| crystal | symmetry | system | theory | remark | result |
|---|---|---|---|---|---|
| (101) face of alpha-cristobalite SiO2 with 2.4 O-bound trimethylsilyl groups and 2.4 OH groups per square nanometre | - | Cl atom (bonded to Mo; one of 3 alike) of intact adsorbed MoCl5, adsorbed at a surface density of 0.61 × 10¹⁴ per cm² | r2SCAN ΔSCF on r2SCAN+rVV10 geometries | its lab check passed, but had no case like this; one of several forms of this termination; less sure, as electrons probably drifted into a level that the hole pulls down | Cl 2p3/2 core ionization energy (relative to the vacuum level of the surface with no adsorbate, calibrated using one experimental peak) 204.28 eV |
| Cd-doped wurtzite ZnO with Cd on 25% of cation sites | - | (0001) film, ε_xx = ε_yy = -3%, single SQS cell (Zn36Cd12O48) | r2SCAN+rVV10 | - | effective coordination number (ECN) of Zn 4.0; average bond length l_av of Zn 1.956 Å; effective coordination number (ECN) of Cd 4.0; average bond length l_av of Cd 2.160 Å; effective coordination number (ECN) of O 3.8; average bond length l_av of O 1.987 Å |
| reconstructed, F-bearing fluorinated monoclinic HfO2(-111) surface with 1.5 HF adsorbed per nm² | - | surface area of 1.31 nm² per cell | r2SCAN+rVV10 | a rebuilt layer, which a real surface needn't reach | avg. Bader partial charge prior to modification, surface Hf binding 1 added F 2.78 e; mean QTAIM (Bader) atomic charge of surface Hf in the modified surface, 1 added F attached 2.82 e; avg. length of intact Hf–F/Hf–O back bonds, before modification, surface Hf binding 1 added F 2.154 Å; modified-surface average length of uncleaved back bonds to fluorine and oxygen, for surface hafnium bound to 1 of the introduced fluorine atoms 2.175 Å |
| unsupported (101) nanosheet comprising 6 cationic layers of t-Hf0.5Zr0.5O2 (P42/nmc) | - | (hkl) relative to a 3.6 Å × 3.6 Å × 5.2 Å cell, planes alternately Hf and Zr, adsorbate-free, 2 Nd on Hf sites with 1 V_O per 45 Å² cell, dopants one cation layer below the surface | r2SCAN+rVV10 | not checked against measurements; the doped film is only metastable | Nd substitution energy, hexagonal Nd2O3 consumed and monoclinic HfO2 produced -0.593 eV per Nd; vacuum-level step change ΔΔE_vac (doped minus undoped, dopant side minus opposite side) -1.29 eV |
| amorphous In-Ga-O with In:Ga = 3:1 | - | Ga atom (bonded to 5 O at 1.87 to 2.00 Å), melt-quench model no. 8, without defects | r²SCAN | such values missed their lab check; a learned potential made the glass | nuclear quadrupole coupling constant C_Q of ⁷¹Ga 23.0 MHz; quadrupolar asymmetry parameter η_Q 0.48 |
| CO on AlN(0001) with F:top-Al = 3:4 | - | not dissociated, surface concentration 1.00E14 cm-2 | HSE06-D3//r2SCAN+rVV10 | not checked against measurements; the slab has an unscreened polarization field; a bond of the surface opens | energy of adsorption, negative when adsorption is favorable -1.12 eV |
| the reaction Ru(C2H5)Cp(CO)2(g) + 14 H2O(g) → Ru(s) + 7 CO2(g) + 2 CO(g) + 19 H2(g) | - | - | RPBE//rev-vdW-DF2 | this method missed its lab check, putting depositions too far uphill | reaction energy without zero-point or thermal corrections 7.46 eV; free energy change of the reaction at 200 °C, 1 bar of each gas -2.84 eV; free energy change of the reaction at 300 °C, 1 bar of each gas -4.27 eV; free energy change of the reaction at 400 °C, 1 bar of each gas -5.75 eV |
| hexagonal La2O3 | - | complex of a substitutional fluorine impurity at the oxygen site and a substitutional nitrogen impurity at the oxygen site (FO–NO), net charge -1, spin state S = 1/2, lattice sites: O (6 × La, d_avg = 2.73 Å) and O (4 × La, d_avg = 2.39 Å), symmetry ~Cs | DD-PBE0 on HSE06 geometries | this charge is never the stable one; the defect's images may have set the spin's place | total spin-up minus spin-down population of the F atoms 0.01 electrons; total spin-up minus spin-down population of the La atoms 0.52 electrons; total spin-up minus spin-down population of the N atoms 0.06 electrons; total spin-up minus spin-down population of the O atoms 0.41 electrons |
| amorphous Ga-Zn-O with Ga:Zn = 1:1 | - | O atom (bonded to 2 Ga and 1 Zn at 1.87 to 1.99 Å), melt-quench model no. 6, without defects | r²SCAN | such values missed their lab check; a learned potential made the glass | oxygen-17 quadrupolar coupling C_Q 5.93 MHz; quadrupolar asymmetry parameter η_Q 0.07 |
| reaction Mo(EtCp)* → Mo* + (EtCp)* on Mo(110) | - | - | harmonic transition-state theory on rev-vdW-DF2 | this method missed its lab check on barriers; an adsorbate's ring lies on the surface, and has nearly left its metal | 200 °C forward rate constant, log10(k/s⁻¹) 9.8; 300 °C forward rate constant, log10(k/s⁻¹) 10.4; 400 °C forward rate constant, log10(k/s⁻¹) 10.8 |
| antipolar orthorhombic (Pbca) HfO2 with La on 3.12% of the cation sites, Y on 3.12% of the cation sites and compensating vacancies on 1.56% of the O sites | - | stress-free, one quasi-random Hf30LaYO63 cell | r2SCAN+rVV10 | not checked against measurements | energy referenced to the polar Pca21 structure -17.7 meV per formula unit |
| the reaction Al(C2H5)3Cl* → Al(C2H5)2Cl* + C2H5* on Al-terminated NiAl(100) | - | - | harmonic transition-state theory on r2SCAN+rVV10//rev-vdW-DF2 | the same calculation in rev-vdW-DF2 missed its lab check on barriers | 200 °C forward rate constant, log10(k/s⁻¹) 8.1; 300 °C forward rate constant, log10(k/s⁻¹) 8.9; 400 °C forward rate constant, log10(k/s⁻¹) 9.5; log10 of the reverse rate constant in s⁻¹ at 300 °C, per site at unit coverages 0.4 |
| TiAlN2 | I41/amd | Rh migration by the vacancy mechanism, an ordered alloy, on N's site, paired with a vacancy of N | r²SCAN | - | QTAIM charge of Rh in the ground-state configuration -2.24 e; μ(Rh) in the lowest-energy state 0.02 Bohr magnetons; relaxation volume Ω_rel of the lowest-energy state 15.1 Å³; closest Rh-Al contact in the lowest-energy structure 2.16 Å; closest Rh-Ti contact in the lowest-energy structure 2.25 Å; closest Rh-N contact in the lowest-energy structure 2.74 Å |
| gas-phase reaction Nb(N(CH3)2)5 + H → Nb(CH3NCH2)(N(CH3)2)4 + H2 | - | - | transition-state theory with Eckart tunneling on r2SCAN-D4//ωB97X-D3(BJ) | not checked against measurements | log10 of the high-pressure-limit rate constant (cm³ molecule⁻¹ s⁻¹) at 100 °C -8.7; log10 of the high-pressure-limit rate constant (cm³ molecule⁻¹ s⁻¹) at 200 °C -8.8; log10 of the high-pressure-limit rate constant (cm³ molecule⁻¹ s⁻¹) at 300 °C -8.9; log10 of the high-pressure-limit rate constant (cm³ molecule⁻¹ s⁻¹) at 400 °C -9.0 |
| reaction Rh(acac)(cod)* → Rh(CH3C(O)CHC(CH2)O)(cod)* + H* on Rh(111) precovered with 5.7 CO per nm² | - | 1.57 nm² cell, acac: acetylacetonate, cod: 1,5-cyclooctadiene | harmonic transition-state theory on r2SCAN+rVV10//rev-vdW-DF2 | the same calculation in rev-vdW-DF2 missed its lab check on clean surfaces' barriers; the slab's lower magnetic state isn't used; may be too fast, as any rise to the separated fragments isn't counted | 200 °C forward rate constant, log10(k/s⁻¹) 10.0; 300 °C forward rate constant, log10(k/s⁻¹) 10.5; 400 °C forward rate constant, log10(k/s⁻¹) 10.9 |
| [TeO2(C2H4NO2)(OH)3]²⁻ anion in water | - | octahedral, singlet, ligand bound by 1 amine N; ligand, in any protonation state: glycinate | B3LYP-D4/C-PCM with no outer waters | - | d(O–H) of the most positively charged hydrogen 0.972 Å; ZPE correction 303.6 kJ/mol; ligancy of Te 6 |
| AlMo3 | Pm-3n | V_Al–P complex, P adjacent to 12 Mo, relative to the defect-free crystal and gas-phase P2, pure Al as reservoir for the removed Al | r2SCAN+rVV10 on rescaled r2SCAN geometries | not checked against measurements | dissolution energy neglecting zero-point vibrations -1.02 eV; solution energy including r2SCAN zero-point energy -1.00 eV |
| bare GaAs(110) | - | Cl atom (bonded to As of the surface) of reacted ClF3 (split into Cl (on As), F (on As) and 2 × F (on Ga)), coverage 0.74 per nm² | r2SCAN on r2SCAN+rVV10 geometries | other products may be lower | Bader effective charge of chlorine in the ground state -0.48 e; Cl Bader charge (core-hole state, incl. hole charge) 0.11 e; adsorbate Bader electron gain in the core-hole state (overstates charge transfer) 0.37 |
| Si0.5Ge0.5(100)-2×1 capped with one F per dimer atom | - | etch step (*Si)SiF3 + F(g) → *Si• + SiF4(g) (F• breaking the last Si-Si back bond; once the site has reacted with 2 F2), starting bonds around one Si of the site, in Å: r(Si–F) = 1.56, 1.58 and 1.59, r(Si–Si) = 2.34, lateral cell area 1.22 nm² | rev-vdW-DF2//r2SCAN+rVV10 | r2SCAN+rVV10 missed its lab check on barriers; its electronic state is in doubt; no saddle was found; one random arrangement of the alloy; semilocal DFT tends to lower or remove radicals' barriers | highest overall barrier between any state and a later state, with the desorption step counted 0.38 eV |
| monoclinic ZrO2 | P2_1/c | complex of a substitutional hafnium impurity at the zirconium site and a substitutional titanium impurity at the zirconium site (HfZr–TiZr), charge -2, spin 1, about C1 symmetry, nucleus: Zr with 7 O at 1.98 to 2.32 Å, 3.93 Å from the atom with the most spin | PBEsol on HSE06 geometries | - | integrated spin magnetization in the atom's Voronoi volume 0.030 electrons |
| TiN | Fm-3m | vacancy-mediated migration of cadmium, N-substitutional, in a pair with V_N, rich limits at Δμ_i = 0 or zero vacancy formation energy, whichever is reached first, without other compounds | r²SCAN | this method missed its lab check; diffusion in real samples may be far faster | diffusion activation energy at the equilibrium vacancy concentration under Ti-rich conditions 3.26 eV; diffusion activation energy at the equilibrium vacancy concentration under N-rich conditions 5.47 eV |
| HBr adsorbate on a clean GaSb(110) substrate | - | coverage 0.63 per nm², reacted: split into Br (on Ga) and H (on Sb), 1 Br-H bond opened | ωB97M-V//r2SCAN+rVV10 | the same calculation in r2SCAN+rVV10 missed its lab check; other products may be lower | E_ads for reactive adsorption from the gas phase (negative if exothermic) -1.08 eV |
| SiH3(NMe2) adsorbed on hydroxylated tetragonal SrTiO3(001), SrO-ended, with 3.3 OH that bridge two Sr and 3.3 lattice OH per nm² | - | coverage 0.83 per nm², intact | rev-vdW-DF2//r2SCAN+rVV10 | not checked against measurements; the real surface's reconstruction is left out; the surface is metastable, as it has a lower form; a bond of the surface opens | energy of adsorption, negative when adsorption is favorable -1.23 eV |
| alpha-quartz GeO2 | P3_121 | substitutional magnesium impurity at the germanium site (MgGe) | HSE | - | classical electron capture barrier for charge state -1 0.48 eV; luminescence band maximum for radiative capture of an electron by the defect with charge -1 1.54 eV |
| Pb | Fm-3m | (100) cleavage, cleaved between atomic layers spaced 2.50 Å apart | r²SCAN | - | unrelaxed E_sep (opening δ = 1.05 Å) 0.367 J/m2; unrelaxed E_sep (opening δ = 1.4 Å) 0.495 J/m2; unrelaxed E_sep (opening δ = 1.9 Å) 0.624 J/m2; unrelaxed E_sep (opening δ = 2.6 Å) 0.726 J/m2; unrelaxed E_sep (opening δ = 3.6 Å) 0.784 J/m2; ideal work of separation (rigid, fully separated) 0.807 J/m2 |
| peracetic-acid-mediated oxidation of the Si-Si bond of SiF3-Si(SiH3)(GeH3)2 (cluster model for SiGe) in water | - | stepwise oxidative pathway, 1 M etchant, 3 added explicit waters | ωB97M-V/C-PCM//B3LYP-D4 | this method missed its lab check | Gibbs energy change ΔG for forming the prereaction complex from the separated reactants at 25 °C 29.5 kJ/mol; first transition-state free energy with respect to infinitely separated reactants (silicon–oxygen bond formation and hydrogen transfer, 25 °C) 45.0 kJ/mol; Gibbs free energy of the intermediate (adduct) relative to the separated reactants at 25 °C 50.5 kJ/mol; second transition-state free energy at 25 °C for silicon–oxygen bond formation with hydrogen transfer and cleavage of the Si–Si and O–O bonds, referenced to infinitely separated reactants 49.8 kJ/mol; Gibbs free energy of the product complex relative to the separated reactants at 25 °C -486.3 kJ/mol |
| single Cl atom on CoAl(110) (Al/Co termination) with 6.6 preadsorbed CH3 per nm² | - | in-plane cell area 0.91 nm² | rev-vdW-DF2 | - | smallest bond length between Cl of the adsorbate and Co of the surface 2.31 Å; smallest bond length between Cl of the adsorbate and Al of the surface 2.42 Å |
| AlAs | F-43m | recoiling As atom, bonded to 4 Al, 144-atom cell at 0 K, kicked about 3° off [-1-1-1], 3° from pointing at a bonded neighbour, on a line that passes 0.1 Å from the Al atom 2.5 Å ahead | r2SCAN molecular dynamics | not checked against measurements; from the kinematics of one head-on collision with a free atom | minimum hydrogen ion kinetic energy to reach the recoil threshold for any stable defect 218 eV; minimum helium ion kinetic energy to reach the recoil threshold for any stable defect 59.2 eV; minimum boron ion kinetic energy to reach the recoil threshold for any stable defect 25.9 eV; minimum fluorine ion kinetic energy to reach the recoil threshold for any stable defect 17.7 eV; minimum argon ion kinetic energy to reach the recoil threshold for any stable defect 12.6 eV; minimum arsenic ion kinetic energy to reach the recoil threshold for any stable defect 11.4 eV |
| cubic SrTiO3 (Pm-3m) containing 1.0×10²¹ cm⁻³ substitutional Ge on Ti sites (6.25% site fraction) | - | periodic charge-neutral doping, pristine r2SCAN lattice constants, SOC not included | r²SCAN | not checked against measurements | conduction-band velocity normalised to the undoped value, after correction for supercell folding, at the energy to which one electron per dopant would fill the band 0.97; Bloch character of the unfolded conduction band at the filling level for one electron per dopant atom 76 %; projection of the conduction band onto Ge atoms at the Fermi energy for one electron per dopant atom 0.1 %; pre-doping CB weight on the replaced atom at E_F for 1 e⁻ per dopant 6.1 % |
| the reaction Al(acac)(CH3)* → Al(acac)* + CH3* on Al/Cu-terminated θ-CuAl2(101) | - | acac: acetylacetonate | optB88-vdW//rev-vdW-DF2 | this method puts whole depositions too far uphill | reaction energy with each species adsorbed separately 0.87 eV |
| clean (0001) surface of cobalt | - | surface Co atom (bonded to 9 Co, and to N of the adsorbate; 0.1 Å above the adsorbate-free surface's top heavy atom) beside the adsorbed product of the step NH3 → NH2* + H* (NH3 dissociates at a bond to H), adsorbed at a surface density of 1.19 × 10¹⁴ per cm² | r2SCAN on r2SCAN+rVV10 geometries | the product may have lower forms | Bader effective charge of cobalt in the ground state 0.18 e; Co Bader charge (core-hole state, incl. hole charge) 0.05 e; local spin magnetic moment on Co in the ground state 1.81 Bohr magnetons; μ_spin(Co) with the core hole 0.52 Bohr magnetons |
| amorphous In2O3 | - | O atom (bonded to 4 In; 3.55 Å from the defect) at interstitial H (charge -1; as a hydroxyl; nearest metals In at 2.3 Å, In at 2.7 Å, In at 2.7 Å, In at 2.8 Å and In at 3.1 Å) | r²SCAN | such values missed their lab check; a learned potential made the glass; it may ionize in a larger cell; metals trap two of the electrons, and in HSE06 such forms are almost never as stable as charge +1; includes a lasting rearrangement of the glass | oxygen-17 quadrupolar coupling C_Q -2.47 MHz; quadrupolar asymmetry parameter η_Q 0.45 |